First-principles data

With DFT (r2SCAN), we obtain for a Zn atom (with a share of the trapped electrons; neighbours O at 2.03, 2.04 and 2.13 Å; nearest metal Zn at 2.61 Å; 2.01 Å from the defect) at an O vacancy holding one H (charge -1; as H on metal; the missing O was bonded to 4 Zn; nearest metals Zn at 1.9 Å, Zn at 2.0 Å, Zn at 2.1 Å, Zn at 2.2 Å and Zn at 3.4 Å) in amorphous Ga-Zn oxide (Ga:Zn = 1:5) (remark: such values missed their lab check; a learned potential made the glass; it may ionize in a larger cell; metals trap two of the electrons, and in HSE06 such forms are almost never as stable as charge +1) a quadrupole coupling C_Q of ⁶⁷Zn of 16.6 MHz and a field-gradient asymmetry η of 0.75. With DFT (r2SCAN), we obtain for a Zn atom (bonded to 4 O; 3.79 Å from the defect) at interstitial H (charge -1; as a hydroxyl; nearest metals In at 2.4 Å, Zn at 2.5 Å, Zn at 2.5 Å, In at 2.6 Å and Zn at 3.4 Å) in amorphous In-Zn oxide (In:Zn = 1:2) (remark: such values missed their lab check; a learned potential made the glass; it may ionize in a larger cell; metals trap two of the electrons, and in HSE06 such forms are almost never as stable as charge +1) a quadrupole coupling C_Q of ⁶⁷Zn of 17.9 MHz and a field-gradient asymmetry η of 0.78.